DFT results

Formula; Symmetry; Case; Functional; Heat of solution of Ti [eV]; Heat of solution of Ti at saturation [eV]; Change of volume by one atom of Ti [Å³]
Hf2NbC2; C2/c; dilute Ti solute; r2SCAN; -0.36; -0.03; -3.4
Fe₂Co₅; C2/m, monoclinic; dilute solid solution of titanium; r2SCAN; -0.52; 0.30; 3.8
YZr2N3; I4/mmm; dilute Ti solute; r2SCAN; -2.04; 0.37; -9.7
Co₃Pd; P6₃/mmc, hexagonal; dilute solid solution of titanium; r2SCAN; -0.90; 2.02; 4.5